Simulation summary

Compound	Case	Method	Remark	Result
TiSi2 deposition by thermal ALD on (111)-oriented, silicon-terminated C54 TiSi2 exposed to Ti(N(CH3)2)4 and then SiH3CH3 in each cycle	doses: 10 Pa for 2 s then 100 Pa for 10 s, with 5 s purges	a mean-field microkinetic model on rev-vdW-DF2 (worse than guessing on published processes)	this model missed its lab check; growth from the precursor alone may be false; the model has no sink for the precursor's carbon, so any that stays limits growth; saturation is unsure, as dense layers rebuild the surface; no growth of TiSi2, with solid C favoured; that may be false, as this functional puts deposition too far uphill; the precursor alone deposits more if its residues can form a compound; not yet steady	net number of Si atoms deposited per unit area per cycle at 300 °C 0.00 atoms/nm²; net number of Ti atoms deposited per unit area per cycle at 300 °C 0.00 atoms/nm²
thermal ALD of TaSi2 on Si-terminated TaSi2(10-12) from TaCl5, then SiH3CH3	doses: 10 Pa for 2 s then 100 Pa for 10 s, with 5 s purges	a mean-field microkinetic model on r²SCAN+rVV10//rev-vdW-DF2 (worse than guessing on published processes)	this model missed its lab check; some by-products' volatility is assumed; saturation is unsure, as dense layers rebuild the surface; no growth of TaSi2, with solid C favoured; that may be false, as this functional puts deposition too far uphill	net number of Si atoms deposited per unit area per cycle at 200 °C 0.00 atoms/nm²; net number of Ta atoms deposited per unit area per cycle at 200 °C 0.00 atoms/nm²
three-step thermal ALD of WSi2 with W(CH3)6, SiH4 and H2 pulses, in that order, on Si-terminated tetragonal WSi2(112)	doses: 10 Pa for 2 s then 100 Pa for 10 s then 100 Pa for 10 s, with 5 s purges	a mean-field microkinetic model on optB88-vdW//rev-vdW-DF2 (worse than guessing on published processes)	this model missed its lab check; growth from the precursor alone may be false; the model has no sink for the precursor's carbon, so any that stays limits growth; saturation is unsure, as dense layers rebuild the surface; self-limited growth, with solid C favoured; the precursor alone deposits more if its residues can form a compound	net number of Si atoms deposited per unit area per cycle at 300 °C 0.53 atoms/nm²; net number of W atoms deposited per unit area per cycle at 300 °C 0.27 atoms/nm²; net number of Si atoms deposited per unit area per cycle at 400 °C 2.1 atoms/nm²; net number of W atoms deposited per unit area per cycle at 400 °C 1.0 atoms/nm²